Relaxed structures from a DFT study of C on O's site next to interstitial Cu in SiO2 (P3221)

They can include metastable forms and reference structures, such as a clean host or a free molecule. Learned potentials proposed many of the starting structures, and made any amorphous part.

A periodic cell (CCuO95Si48, charge +3), relaxed in HSE06:
145
Lattice="-12.2981 4.2602 0 -2.4596 -12.7805 0 7.3788 4.2602 10.8321" pbc="T T T"
Si -6.056 -10.671 0.034
Si -8.534 -6.274 0.014
Si -3.64 -6.203 0.004
Si -11.03 -1.909 0.003
Si -8.457 2.155 0.081
Si -1.025 -1.924 0.337
O -4.604 -10.282 0.594
O -12.021 -6.106 0.605
O -2.173 -5.94 0.616
O -4.627 -1.774 0.644
O -7.108 -5.958 0.688
O -9.598 -1.605 0.662
O -7.008 2.386 0.711
O -11.836 2.438 0.776
O -2.204 -11.13 1.098
O -9.558 -6.8 1.147
O -12.035 -2.443 1.135
O -7.138 -2.45 1.125
O -4.634 -6.669 1.176
O -9.435 1.61 1.242
O -4.565 1.692 1.24
O -2.176 -2.404 1.27
Si -3.637 -10.808 1.773
Si -11.006 -6.552 1.791
Si -6.094 -6.485 1.82
Si -1.199 -6.496 1.776
Si -8.583 -2.184 1.789
Si -3.707 -2.216 1.878
Si -6.013 1.942 1.906
Si -10.837 1.857 1.959
O -6.587 -7.895 2.421
O -1.711 -7.909 2.351
O -9.13 -3.566 2.41
O -1.756 0.585 2.37
O -11.54 -7.913 2.467
O -4.181 -3.618 2.475
O -11.509 0.511 2.491
O -6.5 0.584 2.62
O -3.546 -9.702 2.925
O -10.941 -5.397 2.913
O -6.033 -5.413 3.029
O -1.166 -5.407 2.968
O -8.473 -1.106 2.981
O -3.622 -1.107 3.029
O -5.953 3.112 3.012
O 1.48 -1.275 3.078
Si -2.619 -8.534 3.529
Si -7.475 -8.512 3.612
Si -5.092 -4.269 3.639
Si -0.228 -4.287 3.636
Si -10.032 -4.241 3.559
Si -2.637 0.032 3.622
Si -9.991 4.248 3.643
Si -7.551 -0.004 3.695
O -3.561 -7.384 4.153
O -10.998 -3.147 4.248
O -1.122 -3.085 4.217
O 1.229 1.065 4.164
O -8.394 -7.361 4.282
O -6.042 -3.156 4.318
O -8.488 1.174 4.267
O -3.54 1.178 4.293
O -1.69 -9.156 4.688
O -9.073 -4.854 4.726
O -1.645 -0.582 4.729
O -4.118 -4.873 4.774
O 0.649 -4.908 4.829
O -9.052 3.708 4.839
O -4.066 3.702 4.787
O -6.76 -0.696 4.943
Si -3.556 -6.278 5.311
Si 1.235 2.213 5.298
Si 1.219 -6.287 5.392
Si -8.552 -6.221 5.381
Si -1.15 -1.966 5.388
Si -8.557 2.292 5.432
Si -3.584 2.311 5.442
Si -6.135 -2.068 5.488
O 2.768 2.349 5.791
O -2.099 -6.091 5.945
O 0.304 -1.788 6.043
O -9.583 -1.73 5.955
O -7.082 2.51 6.038
O -2.13 2.524 6.082
O -7.129 -5.895 6.16
O -4.722 -1.841 6.188
O -4.568 -6.778 6.495
O -2.177 -2.416 6.547
O 0.34 -6.789 6.65
O 2.763 -2.483 6.604
O 0.328 1.788 6.558
O -4.606 1.887 6.627
O -7.078 6.093 6.587
O -7.17 -2.655 6.667
Si 3.666 1.929 7.035
Si -5.985 -6.516 7.121
Si -8.623 -2.087 7.146
Si -1.166 -6.52 7.187
Si 1.291 -2.266 7.226
Si -1.121 2.006 7.229
Si -6.087 2.085 7.213
Si -3.583 -2.198 7.27
O 3.216 0.613 7.814
O -1.683 -7.883 7.854
O 3.16 -7.784 7.884
O 0.806 -3.655 7.879
O -1.637 0.63 7.88
O -4.089 4.981 7.889
O -3.942 -3.602 8.012
O -6.551 0.745 7.961
O 3.558 3.181 8.093
Cu -7.511 -4.398 8.174
O -5.887 -5.325 8.306
O -1.184 -5.335 8.274
O 3.809 -5.263 8.285
O -6.099 3.317 8.306
O 1.336 -1.134 8.378
O -3.578 -1.039 8.379
O -1.06 3.116 8.399
Si 2.143 -8.693 8.833
Si -5.07 4.323 8.948
Si -0.152 -4.323 8.989
Si 2.275 0.01 8.995
Si -7.53 0.068 9.043
Si -2.598 0.06 9.042
Si -0.125 4.259 9.023
Si -4.863 -4.25 9.124
C 6.016 2.938 9.506
O 1.372 1.168 9.648
O -6.015 5.767 9.572
O -6.014 -3.229 9.652
O 3.815 -3.115 9.73
O -3.496 1.263 9.657
O -1.076 5.392 9.675
O -0.994 -3.189 9.752
O 1.548 -7.768 9.953
O 0.765 -5.201 9.993
O -6.635 -0.715 10.128
O 3.253 -0.579 10.136
O -1.717 -0.653 10.186
O 0.834 3.676 10.179
O -4.3 3.751 10.217
O -4.112 -4.964 10.318
Si -6.1 -2.054 10.82
Si 1.283 2.27 10.819

A periodic cell (CCuO95Si48, charge +1, net moment 2 μB), relaxed in HSE06:
145
Lattice="-12.2981 4.2602 0 -2.4596 -12.7805 0 7.3788 4.2602 10.8321" pbc="T T T"
Si -3.624 -6.256 0.002
Si -10.972 -2.019 0.016
Si -6.052 -2.015 0.018
Si -8.474 2.185 0.039
Si -1.158 -2.12 0.08
O -4.617 -10.319 0.509
O -11.991 -6.044 0.617
O -7.082 -6.048 0.64
O -2.16 -6.016 0.621
O -4.578 -1.789 0.635
O -11.956 2.381 0.638
O -9.514 -1.79 0.652
O -7.034 2.446 0.686
O -2.184 -11.048 1.075
O -9.542 -6.785 1.143
O -4.621 -6.747 1.171
O -11.999 -2.484 1.17
O -7.044 -2.494 1.194
O -9.492 1.683 1.175
O -4.574 1.813 1.213
O -2.142 -2.553 1.278
Si -3.646 -10.783 1.716
Si -10.988 -6.533 1.796
Si -6.083 -6.526 1.811
Si -1.168 -6.511 1.789
Si -8.508 -2.26 1.82
Si -3.623 -2.268 1.847
Si -10.951 1.913 1.81
Si -6.034 1.997 1.868
O -11.533 -7.902 2.435
O -1.687 -7.9 2.416
O -1.707 0.622 2.362
O -6.601 -7.899 2.472
O -9.029 -3.634 2.474
O -4.182 -3.627 2.493
O -11.486 0.543 2.452
O -6.518 0.607 2.515
O -3.578 -9.646 2.853
O -10.914 -5.398 2.935
O 1.408 -1.21 2.943
O -6.031 -5.41 2.976
O -1.14 -5.393 2.95
O -8.444 -1.124 2.962
O -3.564 -1.123 2.981
O -6.004 3.13 3.014
Si -7.523 -8.507 3.646
Si -2.636 -8.539 3.552
Si -9.996 -4.256 3.6
Si -5.1 -4.281 3.639
Si -0.195 -4.26 3.588
Si -7.506 -0.005 3.634
Si -2.602 0.027 3.568
Si -10.003 4.226 3.584
O -3.559 -7.411 4.237
O -10.955 -3.12 4.224
O -1.093 -3.072 4.191
O 1.286 1.067 4.183
O -3.511 1.185 4.213
O -8.454 -7.368 4.306
O -6.044 -3.169 4.321
O -8.438 1.148 4.257
O -1.722 -9.205 4.697
O -1.634 -0.569 4.713
O -9.084 -4.866 4.785
O -4.151 -4.914 4.782
O 0.681 -4.883 4.784
O -6.619 -0.653 4.82
O -9.062 3.646 4.759
O -4.124 3.663 4.808
Si 1.255 2.194 5.334
Si -3.611 -6.296 5.398
Si 1.246 -6.257 5.372
Si -8.558 -6.235 5.442
Si -1.127 -1.954 5.353
Si -8.526 2.274 5.408
Si -3.602 2.262 5.407
Si -6.105 -2.033 5.456
O 2.747 2.393 5.903
O 0.328 -1.753 6.007
O -9.58 -1.69 5.964
O -2.163 -6.06 6.054
O -7.108 -5.969 6.118
O -4.664 -1.816 6.128
O -7.073 2.534 6.052
O -2.161 2.501 6.08
O -2.137 -2.434 6.516
O -4.623 1.714 6.529
O 0.298 1.734 6.546
O -4.624 -6.785 6.568
O 0.309 -6.775 6.577
O -7.145 -2.511 6.617
O 2.773 -2.491 6.571
O -7.096 6.097 6.629
Si -8.622 -2.146 7.148
Si -6.065 -6.527 7.206
Si -1.148 -6.522 7.222
Si -3.559 -2.237 7.217
Si 1.309 -2.241 7.192
Si -6.064 1.991 7.185
Si -1.142 1.99 7.219
Si 3.688 2.023 7.152
O 3.117 -7.794 7.828
O 0.781 -3.613 7.85
O -6.623 0.62 7.821
O -1.646 -7.9 7.878
O -3.965 -3.651 7.9
O -1.665 0.618 7.876
O 3.234 0.671 7.882
O -4.157 4.949 7.936
O 3.589 3.259 8.198
O -5.932 -5.328 8.345
O 3.763 -5.339 8.338
O 1.369 -1.114 8.343
O -1.081 -5.377 8.357
O -3.519 -1.141 8.391
O -5.945 3.079 8.363
O -1.04 3.103 8.38
Si 2.032 -8.435 8.945
Cu -7.625 -4.258 8.943
Si -4.872 -4.281 9.04
Si -0.168 -4.217 9.004
Si -7.545 0.019 8.99
Si -2.591 0.006 9.042
Si 2.299 0.009 9.019
Si -0.107 4.236 9.031
Si -5.06 4.217 9.061
O 1.151 -7.267 9.594
O -1.12 -3.078 9.624
O -5.943 -3.196 9.657
O 3.84 -3.131 9.691
O -3.548 1.123 9.687
O 1.361 1.129 9.689
O -1.049 5.377 9.672
O -6.058 5.252 9.774
C 5.715 3.631 10.044
O -6.585 -0.684 10.083
O -4.058 -4.933 10.233
O 0.737 -4.797 10.214
O -1.67 -0.603 10.216
O 3.233 -0.631 10.166
O -4.074 3.622 10.181
O 0.82 3.63 10.203
Si 1.245 -6.197 10.813
Si -6.057 -2.006 10.809
Si -1.158 -2 10.826

A periodic cell (CCuO95Si48, charge +1, net moment 2 μB), relaxed in HSE06:
145
Lattice="-12.2981 4.2602 0 -2.4596 -12.7805 0 7.3788 4.2602 10.8321" pbc="T T T"
Si -10.988 -1.975 0.033
Si -6.095 -2.038 0.014
Si -8.574 2.247 0.041
O -2.168 -6.134 0.513
O -4.584 -10.256 0.597
O -12.004 -5.985 0.597
O -4.632 -1.789 0.634
O -7.101 2.496 0.643
O -11.99 2.598 0.612
O -7.097 -6.025 0.662
O -9.536 -1.729 0.691
O -2.147 -11.017 1.146
O -9.563 -6.853 1.057
O -4.632 -6.802 1.113
O -2.144 -2.456 1.141
O -4.597 1.844 1.1
O -7.083 -2.525 1.199
O -12.003 -2.444 1.197
O -9.558 1.792 1.239
Si -10.998 -6.559 1.719
Si -1.206 -6.507 1.748
Si -3.606 -10.763 1.777
Si -6.065 -6.531 1.793
Si -8.532 -2.243 1.834
Si -3.602 -2.248 1.789
Si -6.039 2.048 1.762
Si -11.046 2.055 1.794
O -11.595 -7.918 2.347
O -4.078 -3.641 2.439
O 0.651 -3.576 2.386
O -6.499 0.639 2.41
O -1.692 0.647 2.422
O -6.593 -7.901 2.451
O -1.666 -7.874 2.459
O -9.095 -3.575 2.521
O -1.287 -5.297 2.816
O -3.535 -9.649 2.938
O -10.844 -5.496 2.914
O -5.942 -5.414 2.947
O -3.56 -1.113 2.937
O -8.411 -1.085 2.984
O 1.333 -1.146 3.012
O -5.996 3.119 2.963
Si -0.353 -4.183 3.507
Si -7.519 -8.518 3.612
Si -2.605 -8.517 3.601
Si -9.982 -4.347 3.617
Si -5.002 -4.281 3.593
Si -7.364 -0.009 3.57
Si -2.639 0.042 3.579
Si -10.011 4.285 3.564
O -5.943 -3.138 4.232
O -1.257 -3.024 4.172
O -3.585 1.182 4.208
O -8.481 -7.408 4.261
O -3.549 -7.392 4.255
O -11.026 -3.362 4.344
O -8.333 1.111 4.32
O 1.381 1.137 4.274
O -6.484 -0.636 4.744
O -8.979 3.677 4.666
O -1.679 -9.146 4.762
O -8.999 -4.912 4.757
O -4.081 -4.89 4.769
C 0.692 -4.937 4.767
O -1.735 -0.546 4.781
O -4.134 3.658 4.784
Cu -9.901 0.037 4.997
Si -8.516 -6.292 5.424
Si -3.586 -6.277 5.417
Si -6.02 -2.04 5.398
Si -1.229 -1.948 5.377
Si -3.619 2.266 5.402
Si 1.294 2.266 5.426
Si -8.455 2.37 5.394
Si 1.172 -6.507 5.485
O -9.6 -1.843 6.018
O 0.266 -1.756 5.963
O -7.056 -6.067 6.051
O -2.115 -6.076 6.054
O -4.61 -1.79 6.105
O -2.165 2.476 6.051
O 2.756 2.5 6.058
O -7.073 2.601 6.131
O 2.696 -2.513 6.388
O -7.101 -2.522 6.493
O -4.584 -6.751 6.59
O -2.147 -2.46 6.597
O -4.63 1.758 6.556
O 0.292 1.778 6.593
O -7.078 6.03 6.585
O 0.278 -6.974 6.727
Si 1.254 -2.224 7.139
Si -6.047 -6.53 7.22
Si -8.529 -2.311 7.179
Si -1.175 1.989 7.228
Si 3.761 2.013 7.218
Si -1.191 -6.574 7.28
Si -3.597 -2.259 7.268
Si -6.046 2.025 7.255
O -9.062 -3.674 7.82
O 0.799 -3.631 7.767
O -6.62 0.639 7.833
O -1.786 -7.897 7.946
O -4.086 -3.651 7.906
O -1.688 0.604 7.869
O 3.245 0.629 7.858
O -4.096 4.874 7.88
O 3.827 -5.406 8.282
O 1.389 -1.121 8.285
O -6.001 -5.389 8.357
O -1.061 -5.391 8.365
O -3.554 -1.133 8.42
O -5.954 3.116 8.427
O -1.148 3.087 8.41
O 3.813 3.125 8.382
Si 2.296 -8.513 9.004
Si -5.065 -4.269 9.03
Si -0.114 -4.239 8.964
Si -7.556 -0.013 8.977
Si 2.301 0.003 9.003
Si -2.612 0.011 9.052
Si -0.236 4.221 9.091
Si -5.028 4.279 9.05
O 1.39 -7.343 9.627
O 3.753 -3.159 9.582
O -6.006 -3.118 9.645
O -1.021 -3.072 9.59
O 1.349 1.107 9.679
O -3.529 1.16 9.71
O -5.969 5.428 9.669
O -1.172 5.343 9.761
O 0.848 -4.832 10.111
O 3.215 -0.663 10.146
O -6.64 -0.634 10.143
O -4.167 -4.905 10.207
O -1.672 -0.611 10.208
O 0.727 3.595 10.223
O -4.104 3.672 10.22
O 5.696 3.67 10.162
Si 1.343 -6.212 10.775
Si 3.726 -2.058 10.763
Si -6.084 -1.996 10.801
Si -1.146 -2.012 10.799
Si 6.233 2.303 10.81

A periodic cell (CCuO95Si48, net moment 1 μB), relaxed in HSE06:
145
Lattice="-12.2981 4.2602 0 -2.4596 -12.7805 0 7.3788 4.2602 10.8321" pbc="T T T"
Si -6.083 -2.028 0.013
Si -1.179 -1.966 0.002
Si -10.995 -1.965 0.051
Si -8.601 2.213 0.053
O -2.175 -6.155 0.474
O -4.605 -10.287 0.597
O -12.015 -5.967 0.609
O -12.024 2.665 0.596
O -7.108 -6.038 0.683
O -4.633 -1.784 0.662
O -9.547 -1.717 0.716
O -7.151 2.435 0.716
O -9.58 -6.861 1.045
O -2.159 -11.007 1.141
O -4.635 -6.787 1.118
O -4.619 1.829 1.082
O -7.092 -2.554 1.158
O -2.156 -2.503 1.165
O -12.025 -2.423 1.202
O -9.636 1.724 1.19
Si -11.007 -6.556 1.724
Si -1.237 -6.5 1.741
Si -3.618 -10.772 1.777
Si -6.065 -6.534 1.807
Si -8.52 -2.251 1.834
Si -3.606 -2.26 1.815
Si -11.113 2.031 1.767
Si -6.039 2.018 1.795
O -11.609 -7.92 2.334
O 0.465 -3.566 2.265
O -1.688 -7.887 2.428
O -1.682 0.639 2.442
O -6.566 -7.91 2.471
O -9.081 -3.586 2.514
O -4.109 -3.643 2.458
O -6.423 0.615 2.494
O -1.381 -5.3 2.799
O -3.559 -9.647 2.928
O -10.834 -5.498 2.918
O -5.958 -5.418 2.963
O 1.346 -1.186 2.996
O -8.334 -1.099 2.967
O -3.544 -1.123 2.959
O -5.978 3.125 2.963
Si -0.388 -4.225 3.509
Si -7.503 -8.526 3.626
Si -2.609 -8.525 3.584
Si -9.993 -4.324 3.622
Si -5.021 -4.285 3.616
Si -7.343 -0.022 3.628
Si -2.616 0.022 3.606
Si -10.006 4.25 3.552
O -1.289 -3.045 4.185
O -3.564 1.161 4.24
O -8.457 -7.407 4.269
O -3.541 -7.402 4.257
O -11.037 -3.334 4.311
O -5.957 -3.143 4.26
O -8.3 1.148 4.305
O 1.372 1.099 4.257
Cu -10.027 0.282 4.502
O -8.958 3.67 4.646
O -1.681 -9.178 4.73
C 0.721 -4.908 4.693
O -9.007 -4.913 4.752
O -4.1 -4.903 4.785
O -6.496 -0.652 4.826
O -1.703 -0.564 4.799
O -4.126 3.639 4.799
Si 1.233 -6.42 5.436
Si -8.514 -6.282 5.423
Si -3.583 -6.289 5.422
Si -1.19 -1.977 5.384
Si 1.3 2.239 5.398
Si -3.603 2.254 5.425
Si -8.431 2.376 5.415
Si -6.012 -2.063 5.45
O 0.311 -1.774 5.949
O -9.537 -2.024 6.018
O 2.763 2.475 6.021
O -2.127 -6.077 6.067
O -7.056 -6.049 6.059
O -4.569 -1.82 6.103
O -2.145 2.481 6.06
O -6.998 2.607 6.072
O 2.807 -2.371 6.529
O -4.594 -6.778 6.581
O -7.033 -2.568 6.582
O -2.102 -2.451 6.632
O -4.595 1.75 6.598
O 0.307 1.761 6.579
O -7.073 6.028 6.582
O 0.313 -6.924 6.679
Si 1.306 -2.214 7.137
Si -6.046 -6.524 7.22
Si -8.51 -2.37 7.193
Si -6.038 2.03 7.248
Si -1.148 1.993 7.23
Si 3.759 2.011 7.199
Si -1.138 -6.553 7.252
Si -3.56 -2.261 7.28
O 0.849 -3.608 7.793
O 3.249 0.629 7.848
O -6.638 0.659 7.832
O -1.719 -7.879 7.948
O -8.966 -3.726 7.921
O -4.046 -3.645 7.941
O -1.676 0.625 7.891
O -4.11 4.889 7.883
O -1.036 -5.369 8.346
O 3.827 -5.43 8.274
O 1.328 -1.085 8.287
O 3.794 3.141 8.347
O -5.969 -5.385 8.356
O -3.543 -1.118 8.419
O -5.964 3.128 8.418
O -1.091 3.103 8.396
Si 2.278 -8.52 9.013
Si -5.041 -4.27 9.047
Si -0.09 -4.222 8.954
Si -7.576 -0.026 8.957
Si 2.289 0.004 8.982
Si -2.603 0.021 9.065
Si -0.185 4.243 9.078
Si -5.039 4.285 9.053
O 1.366 -7.33 9.597
O 3.721 -3.192 9.585
O -1.015 -3.07 9.589
O -5.987 -3.125 9.662
O 1.377 1.141 9.661
O -3.522 1.161 9.735
O -5.976 5.431 9.682
O -1.148 5.35 9.735
O 0.842 -4.824 10.127
O 3.199 -0.679 10.121
O -6.642 -0.637 10.122
O -4.161 -4.919 10.231
O -1.665 -0.61 10.216
O 0.75 3.617 10.235
O 5.58 3.641 10.229
O -4.101 3.671 10.206
Si 3.713 -2.07 10.745
Si 1.324 -6.219 10.763
Si -6.088 -1.988 10.8
Si -1.15 -2.018 10.801

A periodic cell (CCuO95Si48, net moment 1 μB), relaxed in HSE06:
145
Lattice="-12.2981 4.2602 0 -2.4596 -12.7805 0 7.3788 4.2602 10.8321" pbc="T T T"
Si -3.624 -6.265 0.019
Si -6.068 -1.996 0.003
Si -1.141 -2.026 0.073
O -4.677 -10.504 0.476
O -9.531 -1.757 0.621
O -7.086 2.528 0.601
O -2.186 -6.062 0.691
O -12.093 -6.032 0.707
O -7.163 -6.004 0.702
O -4.63 -1.743 0.687
O -11.97 2.357 0.725
O -2.205 -11.328 0.89
Si -1.284 0.992 0.891
O -9.614 -6.761 1.123
O -4.687 -6.744 1.146
O -11.991 -2.463 1.13
O -7.087 -2.527 1.137
O -4.667 1.755 1.099
O -2.192 -2.587 1.176
O -9.485 1.766 1.202
Si -11.045 -6.521 1.824
Si -6.12 -6.481 1.814
Si -1.133 -6.531 1.826
Si -8.539 -2.267 1.784
Si -3.637 -2.306 1.832
Si -6.111 2 1.765
Si -10.931 1.949 1.878
O -1.697 0.414 2.326
O -6.582 -7.936 2.45
O -4.198 -3.693 2.425
O -9.072 -3.64 2.435
O -6.621 0.63 2.426
Cu -4.973 -9.051 2.497
O -11.51 -7.913 2.475
O -1.557 -7.912 2.494
O -11.382 0.56 2.542
O -1.067 -5.366 2.944
O -6.03 3.123 2.925
O -10.926 -5.402 2.976
O -6.036 -5.438 3.026
O -8.448 -1.157 2.952
O -3.558 -1.232 3.039
O 1.398 -1.161 3.008
O -3.393 -9.746 3.091
Si -2.503 -8.579 3.643
Si -7.578 -8.548 3.626
Si -9.995 -4.254 3.607
Si -5.076 -4.287 3.637
Si -0.126 -4.267 3.634
Si -7.521 -0.016 3.601
Si -2.59 -0.047 3.572
Si -9.971 4.249 3.647
O -8.466 -7.359 4.215
O -1.037 -3.076 4.222
O -3.497 1.137 4.193
O -3.395 -7.35 4.262
O -10.916 -3.111 4.26
O -6.008 -3.147 4.276
O -8.453 1.107 4.276
O 1.422 1.13 4.31
O -6.554 -0.632 4.736
O -1.624 -0.583 4.745
O -1.513 -9.087 4.833
O -9.05 -4.875 4.761
O -4.111 -4.885 4.773
O 0.723 -4.897 4.845
O -9.011 3.617 4.78
O -4.195 3.596 4.778
Si -3.548 -6.257 5.414
Si 1.293 -6.273 5.438
Si -8.515 -6.249 5.398
Si -6.06 -2.006 5.414
Si -1.099 -1.961 5.385
Si -8.51 2.236 5.428
Si -3.605 2.214 5.393
Si 1.354 2.273 5.445
O -7.04 -6.028 5.997
O -9.54 -1.726 6.04
O 0.352 -1.73 6.043
O -2.127 -5.962 6.108
O -4.608 -1.787 6.068
O -7.051 2.471 6.06
O -2.179 2.501 6.068
O 2.808 2.459 6.118
O -4.585 -6.774 6.544
O -2.105 -2.446 6.544
O -4.613 1.696 6.544
O 0.318 -6.793 6.61
O -7.086 -2.472 6.566
O 2.788 -2.505 6.598
O 0.31 1.793 6.582
O -7.021 6.008 6.575
Si -6.037 -6.499 7.173
Si -1.133 -6.511 7.25
Si -3.558 -2.258 7.198
Si -8.542 -2.224 7.2
Si 1.33 -2.235 7.221
Si -6.043 1.996 7.226
Si -1.149 2.017 7.21
Si 3.831 1.969 7.25
O 3.2 -7.857 7.831
O -3.977 -3.683 7.823
O -1.684 -7.879 7.89
O 0.783 -3.603 7.868
O -6.573 0.645 7.921
O -1.657 0.631 7.859
O 3.33 0.582 7.894
O -4.115 4.933 7.86
O -5.967 -5.339 8.291
O -5.954 3.154 8.346
O -1.056 -5.388 8.408
O 3.829 -5.372 8.364
O -3.519 -1.139 8.363
O 1.404 -1.12 8.385
O -1.091 3.129 8.379
O 3.917 3.067 8.427
Si -4.992 -4.241 8.943
Si 2.254 -8.442 9.009
Si -0.153 -4.216 9.024
Si -7.538 0.01 9.046
Si -2.611 0.025 9.006
Si 2.352 0.006 9.036
Si -5.05 4.309 9.014
Si -0.16 4.263 9.034
O 1.152 -7.337 9.484
O -5.864 -3.005 9.477
O -3.551 1.171 9.635
O -1.093 -3.078 9.66
O 3.811 -3.117 9.687
O 1.428 1.165 9.66
O -1.109 5.394 9.678
O -5.99 5.453 9.661
O -4.178 -4.888 10.177
O 0.776 -4.822 10.206
O -6.653 -0.64 10.224
O -1.701 -0.586 10.193
O 3.251 -0.617 10.22
O 0.773 3.64 10.197
O -4.12 3.676 10.17
C 5.742 3.933 10.463
Si 1.196 -6.289 10.711
Si -6.086 -2.047 10.756
Si -1.216 -1.977 10.829
Si -3.611 2.286 10.805
Si -1.172 6.525 10.822

A periodic cell (CCuO95Si48, charge -1), relaxed in HSE06:
145
Lattice="-12.2981 4.2602 0 -2.4596 -12.7805 0 7.3788 4.2602 10.8321" pbc="T T T"
Si -11.005 -1.981 0.039
Si -6.086 -2.021 0.015
Si -1.183 -1.98 0.001
Si -8.6 2.218 0.053
O -2.18 -6.102 0.509
O -4.613 -10.308 0.615
O -12.016 -5.965 0.606
O -12.026 2.636 0.592
O -7.108 -6.053 0.677
O -4.65 -1.771 0.692
O -9.552 -1.735 0.691
O -7.149 2.44 0.715
O -2.159 -11.009 1.133
O -9.582 -6.834 1.076
O -4.633 -6.785 1.12
O -7.107 -2.591 1.127
O -2.179 -2.506 1.148
O -4.626 1.805 1.103
O -12.039 -2.423 1.185
O -9.634 1.734 1.187
Si -11.018 -6.538 1.741
Si -3.613 -10.783 1.786
Si -6.064 -6.535 1.805
Si -1.23 -6.46 1.774
Si -8.53 -2.276 1.814
Si -3.608 -2.254 1.83
Si -11.12 2.001 1.777
Si -6.049 2.013 1.806
O -11.614 -7.91 2.337
O 0.485 -3.598 2.268
O -1.699 -7.871 2.415
O -6.56 -7.912 2.474
O -9.094 -3.613 2.486
O -4.12 -3.634 2.473
O -6.448 0.621 2.509
O -1.659 0.629 2.465
O -3.548 -9.649 2.927
O -10.871 -5.48 2.935
O -1.351 -5.293 2.852
O -8.317 -1.132 2.938
O -5.961 -5.418 2.96
O 1.328 -1.173 2.973
O -3.541 -1.11 2.966
O -5.981 3.134 2.96
Si -10.017 4.243 3.545
Si -7.507 -8.519 3.626
Si -2.602 -8.518 3.576
Si -10.028 -4.288 3.626
Si -5.026 -4.289 3.628
Si -0.323 -4.23 3.6
Si -7.378 -0.036 3.63
Si -2.605 0.021 3.628
O -1.283 -2.945 4.063
O -3.556 1.181 4.229
O -8.454 -7.39 4.26
O -3.552 -7.413 4.256
O -11.046 -3.276 4.286
O -5.973 -3.161 4.279
O -8.324 1.133 4.303
O 1.368 1.098 4.254
Cu -10.076 0.306 4.523
O -8.969 3.654 4.631
O -1.67 -9.175 4.717
O -9.028 -4.898 4.742
O -4.105 -4.916 4.79
O -6.513 -0.662 4.82
O -1.728 -0.547 4.848
O -4.137 3.647 4.805
C 0.623 -4.777 4.919
Si -1.177 -1.997 5.349
Si -8.522 -6.258 5.409
Si -3.582 -6.303 5.426
Si 1.204 -6.314 5.405
Si 1.303 2.242 5.389
Si -3.606 2.261 5.424
Si -8.459 2.355 5.41
Si -6.028 -2.065 5.457
O -7.064 -6.024 6.05
O -9.534 -2.032 5.995
O 0.292 -1.729 5.976
O 2.764 2.463 6.019
O -7.003 2.586 6.037
O -2.139 -6.114 6.082
O -4.576 -1.821 6.092
O -2.154 2.496 6.069
O 0.336 -7.012 6.641
O -4.614 -6.791 6.57
O -7.035 -2.555 6.605
O -2.108 -2.507 6.581
O 2.826 -2.309 6.592
O -4.601 1.748 6.591
O 0.303 1.777 6.569
O -7.068 6.037 6.574
Si 1.297 -2.199 7.14
Si -1.083 -6.566 7.22
Si -6.06 -6.52 7.209
Si -8.534 -2.353 7.18
Si -3.548 -2.281 7.246
Si -6.055 2.024 7.224
Si -1.145 2.009 7.23
Si 3.765 2.014 7.196
O -6.642 0.654 7.821
O -8.964 -3.71 7.932
O -4.054 -3.652 7.923
O 0.891 -3.551 7.893
O -1.67 0.645 7.899
O 3.274 0.63 7.851
O -4.14 4.894 7.862
O -1.687 -7.869 7.966
O -0.985 -5.377 8.316
O 3.807 -5.418 8.274
O 1.305 -1.038 8.276
O 3.801 3.14 8.345
O -5.969 -5.393 8.356
O -3.512 -1.135 8.387
O -5.986 3.126 8.393
O -1.078 3.123 8.391
Si 2.282 -8.519 9.012
Si -5.038 -4.273 9.038
Si -0.082 -4.228 8.97
Si -7.58 -0.025 8.952
Si 2.291 0.015 8.973
Si -5.055 4.275 9.035
Si -2.596 0.009 9.054
Si -0.169 4.26 9.077
O 1.361 -7.346 9.617
O 3.751 -3.179 9.605
O -1.052 -3.115 9.623
O 1.404 1.177 9.643
O -5.982 -3.131 9.661
O -3.534 1.128 9.734
O -5.988 5.413 9.68
O -1.144 5.361 9.73
O 3.185 -0.675 10.123
O -6.637 -0.645 10.106
O -4.152 -4.914 10.222
O 0.826 -4.841 10.162
O -1.657 -0.628 10.2
O -4.1 3.646 10.165
O 5.591 3.631 10.22
O 0.739 3.629 10.255
Si 1.314 -6.237 10.783
Si 3.723 -2.052 10.758
Si -6.086 -1.99 10.794
Si -1.157 -2.032 10.808
